crystal	space group	case	theory	remark	result	experiment
IrBiO₄	C2/c	-	GGA-PBEsol	-	theoretical band gap 0.00 eV	-
Cu2InAlS2Se2	P1	at 3 GPa	HSE	-	longest distance from Al to its first shell of neighbours 2.377 Å; change in volume -3.795 %	-
Na₅AgAs₂S₈	Pm	-	HSE	-	theoretical smallest direct gap 2.972 eV	-
MgVO₃	R-3	without spin polarization	r2SCAN-L	-	density of states within about 0.4 eV of the Fermi level 0.811 states/eV per atom	-
Hf3NiP	Cmcm	-	GGA-PBEsol	-	theoretical band gap 0.00 eV	-
CdZnSeTe	P4/nmm	-	r²SCAN	-	density of states within about 0.2 eV of the Fermi level 0.285 states/eV per atom	-
Mn₄N	Pm-3m	-1.6% [111] uniaxial strain	HSE	-	net moment 3.07 μB/atom	unstrained Mn4N (Pm-3m): saturation moment per atom 0.24 μB (0 K, magnetization)
ordered Ga₀.₂In₀.₈As₀.₄Sb₀.₆	I-4m2	+2% [100] uniaxial strain	MACE-MPA-0 (machine-learned potential)	-	energy relative to the unstrained cell 2.173 meV/atom; uniaxial stress, positive in tension 1.076 GPa	-
Lu2ScAgO6	P-1	-	SevenNet-0 (machine-learned potential)	-	shear modulus (Hill average) 62.88 GPa; Young's modulus (Hill average) 163.4 GPa; Poisson's ratio (Hill average) 0.300; longitudinal speed of sound in a polycrystal 5.264 km/s; transverse speed of sound in a polycrystal 2.816 km/s; elastic Debye temperature 403.1 K	-
Sc₃As₂Se	P-3m1	+1% [11-20] uniaxial strain	r²SCAN	-	reflectance at 589 nm 32.90 %; refractive index at 589 nm 3.099; extinction coefficient at 589 nm 1.292; refractive index at 193 nm 1.863; extinction coefficient at 193 nm 1.820	-
GaVO₄	Cmcm	-0.75% [100] uniaxial strain	DD-RSH-CAM	-	theoretical smallest direct gap 6.549 eV	-
Cr₂TaZrC₄	P2/m	-	vdW-DF2	not the ground state	net moment 0.46 μB/atom	-